Simulation summary

LiTaIr3 (R-3m)
functional: DFT-r2SCAN
net spin moment: 0.0 μ_B/atom

LaCu16Zn7AlGe7S32 (Cm)
functional: B3LYP
atomic volume: 20 Å^3/atom

AlB2-type NbB2, O interstitial defect
functional: DFT-r2SCAN
Δμ_tot of the cell upon incorporation of a single O atom: 0.00 μB

HfFeSi2 (100) surface (Pbam)
functional: DFT-r2SCAN
workfunction: 3.9 eV

ZnAl3GeN5 (P1)
functional: DFT-r2SCAN
bulk modulus: 201 GPa

HgW2Se2S2 (P-3m1)
functional: DFT-r2SCAN
atomic volume: 22 Å^3/atom

RbCr3O5 (P2_1/m)
functional: DFT-r2SCAN
bulk modulus: 116 GPa

Al7IrW12O48 (P1)
functional: DFT-r2SCAN
maximum local magnetic moment: 0.34 μB
net magnetization: 0.00 T

CuZn26O27 (I4/mmm)
functional: r²SCANh
calculated energy gap: 2.2 eV

Rh2PdGa4 (P4/mmm)
functional: BEEF-vdW
net spin moment: 0.0 μ_B/atom

BaAgTeF (R-3m)
functional: r²SCAN+rVV10
net spin moment: 0.0 μ_B/atom

ZrSn3O8 (P2/m)
functional: DFT-HSE06
calculated minimum direct band gap: 3.39 eV

Ti2Ta2C3 (C2/m)
functional: DFT-r2SCAN
calculated density: 9.69 g/cc
decomposition energy ΔEd (compound minus competing phases): 21 meV/atom
electronic DOS g(EF): 0.29 per eV per atom

CsAl3Sb2Te2 (C2/c)
functional: r²SCAN+rVV10
calculated density: 4.30 g/cc
cohesive energy (E_coh): 3.39 eV/atom

ZrTi35N42 (P1)
functional: DFT-r2SCAN
atomic volume: 10 Å^3/atom

AgB3O5 (P212121)
functional: DFT-HSE06
calculated energy gap: 4.0 eV